Calculated properties

am-InGaZnO4, Zn atom (bonded to 5 O; to 4 O without the defect; 3.75 Å from the defect) at an O vacancy holding one H (charge -1; as H on metal; the missing O was bonded to 1 In and 3 Zn; nearest metals Zn at 1.7 Å, Zn at 1.9 Å, Zn at 2.6 Å, In at 3.1 Å and Ga at 3.3 Å); HSE06 on r2SCAN geometries (remark: such values missed their lab check; a learned potential made the glass; metals trap two of the electrons, and in HSE06 such forms are almost never as stable as charge +1); ⁶⁷Zn quadrupolar coupling constant C_Q -23.4 MHz